DFT results

According to DFT-PBE, tetragonal O6SnSrZr2 (No. 123) has a formation energy of -2.81 eV/atom.

At the DFT-PBEsol level, zinc-blende CdTe (No. 216) (+1% equibiaxial strain in (110)) shows a density of 5.761 g/cm³, a mean distance to the nearest neighbour of 2.818 Å, a shortest distance from Cd to its first shell of neighbours of 2.818 Å, a longest distance from Cd to its first shell of neighbours of 2.826 Å and a strain normal to the (110) plane of -0.920 %. As measured, unstrained CdTe (F-43m) has a density of 5.86 g/cm³ (300 K).

At the DFT-PBE level, clinopyroxene GeMgO3 (+3.6% strain applied along the [001] axis) shows a hole mass (harmonic mean over directions) of 2.110 m_e.

According to HSE06@PBE, monoclinic N8Si5Zr (No. 6) (+3% biaxial (010) strain at constant perpendicular cell length) has a calculated smallest direct gap of 3.527 eV.

At the MACE-MPA-0 (machine-learned potential) level, monoclinic Ag9AuBiIn (No. 6) shows a lowest optical phonon at the zone centre (negative if imaginary) of 35.86 cm⁻¹.

At the PBE0 level, rhombohedral ordered AlAs0.5Sb0.5 (No. 160) (-2% equibiaxial strain in (11-20)) shows a calculated smallest direct gap of 1.671 eV.

According to GFN1-xTB (tight binding), InGaAlP3 (Cm) (-3% uniaxial strain along [010]) has an energy relative to the unstrained cell of 6.315 meV/atom and a uniaxial stress, positive in tension of -2.969 GPa.

According to r²SCAN+rVV10, tetragonal Ca2O6RuTi (No. 123) (remark: doubtful) has a magnetic moment of 0.20 μB/atom.

According to rev-vdW-DF2, ZrSiCSn (R3m) has a volume of 17.6 Å³/atom.

At the DFT-PBEsol level, orthorhombic CrNbO4 (No. 31) (remark: without LO-TO splitting) shows a highest zone-center phonon of 683 cm-1.

At the PET-MAD-S 1.6 (machine-learned potential) level, Mg3Zn2O5 (R-3m) (at 8 GPa) shows a volume of 9.1 Å³/atom.

According to DFT-PBEsol, monoclinic CuGaO8W2 (No. 3) (+0.75% shear deformation between [001] and [010]) has an energy relative to the unstrained cell of 0.142 meV/atom and a shear stress of 0.572 GPa.